Compound; Space group; Case; Functional; Remark; Result
gold; Fm-3m; freestanding (111) thin film (t = 5 nm), 21-layer slab at 300 K, current in the [1-21] direction; PBEsol on rescaled r2SCAN geometries; not checked against measurements; "ballistic Landauer conductance per unit width at μ − EF = -0.2 eV 52.8 G₀/nm; ballistic Landauer conductance per unit width at μ − EF = -0.1 eV 53.1 G₀/nm; ballistic Landauer conductance per unit width at μ − EF = +0.1 eV 54.3 G₀/nm; ballistic Landauer conductance per unit width at μ − EF = +0.2 eV 54.7 G₀/nm"
dinickel silicide; Pnma; freestanding (010) thin film (t = 0.37 nm), 2-layer slab at 300 K, current in the [100] direction; RPBE on rescaled r2SCAN geometries; not checked against measurements; "ballistic Landauer conductance per unit width at μ − EF = -0.2 eV 5.52 G₀/nm; ballistic Landauer conductance per unit width at μ − EF = -0.1 eV 6.25 G₀/nm; ballistic Landauer conductance per unit width at μ − EF = +0.1 eV 6.84 G₀/nm; ballistic Landauer conductance per unit width at μ − EF = +0.2 eV 5.55 G₀/nm"
vanadium disilicide; P6_222; freestanding (0001) thin film (t = 1.05 nm), 5-layer slab at 300 K, current in the [10-10] direction; DFT (r2SCAN); "not checked against measurements; magnetic here, unlike the bulk, perhaps spuriously"; "ballistic conductance per unit width 3.94 G₀/nm; Sharvin conductance per unit cross section GSh/A 0.290 ×10¹⁵ S/m²; ballistic conductance per unit area relative to bulk 0.720; conductivity normalised by its bulk value at the same constant τ 0.945; majority-spin ballistic conductance fraction G_maj/(G_maj + G_min) 43 %"
TaAs; I41md; free-standing 2.34 nm thick (001) film, 16 atomic layers, unlike faces with the top one Ta-terminated, 300 K, current along the less conductive in-plane <100> axis; RPBE on rescaled r2SCAN geometries; "not checked against measurements; a lower magnetic state may have been missed; the relaxation wasn't fully converged"; "ballistic conductance per unit width 6.73 G₀/nm; Sharvin conductance per unit cross section GSh/A 0.220 ×10¹⁵ S/m²; ballistic conductance per unit area relative to bulk 5.44; conductivity normalised by its bulk value at the same constant τ 3.84; majority-spin ballistic conductance fraction G_maj/(G_maj + G_min) 50 %"
OsAl; Pm-3m; free-standing 0.42 nm thick (110) film, 2 atomic layers, 300 K, current along [1-10]; PBEsol + non-self-consistent spin-orbit coupling on rescaled r2SCAN geometries; not checked against measurements; "ballistic conductance per unit width 4.82 G₀/nm; Sharvin conductance per unit cross section GSh/A 0.882 ×10¹⁵ S/m²; ballistic conductance per unit area relative to bulk 0.705; conductivity normalised by its bulk value at the same constant τ 0.341"
titanium; P6_3/mmc; freestanding (10-11) thin film (t = 1.78 nm), conduction along [1-210] at 300 K, 16 layers of atoms, each face ending in Ti and cut 0.37 Å above the layer beneath; PBEsol on rescaled r2SCAN geometries; "not checked against measurements; functionals differ widely on its moments"; "ballistic conductance per unit width 13.9 G₀/nm; Sharvin conductance per unit cross section GSh/A 0.612 ×10¹⁵ S/m²; ballistic conductance per unit area relative to bulk 0.938; conductivity normalised by its bulk value at the same constant τ 0.623; majority-spin ballistic conductance fraction G_maj/(G_maj + G_min) 53 %"
tantalum monocarbide; Fm-3m; freestanding (100) thin film (t = 0.89 nm), 4-layer slab at 300 K, current in the [001] direction; RPBE on rescaled r2SCAN geometries; not checked against measurements; "ballistic Landauer conductance per unit width at μ − EF = -0.2 eV 9.73 G₀/nm; ballistic Landauer conductance per unit width at μ − EF = -0.1 eV 10.0 G₀/nm; ballistic Landauer conductance per unit width at μ − EF = +0.1 eV 10.6 G₀/nm; ballistic Landauer conductance per unit width at μ − EF = +0.2 eV 10.9 G₀/nm"
tantalum disilicide; P6_222; freestanding (10-11) thin film (t = 1.13 nm), 29 atomic layers, symmetric Si termination, as-cut d12 = 0.67 Å to the subsurface Si layer, T = 300 K, I ∥ [11-2-3]; PBEsol + non-self-consistent spin-orbit coupling on rescaled r2SCAN geometries; not checked against measurements; "ballistic conductance per unit width 3.81 G₀/nm; Sharvin conductance per unit cross section GSh/A 0.262 ×10¹⁵ S/m²; ballistic conductance per unit area relative to bulk 0.695; conductivity normalised by its bulk value at the same constant τ 0.308"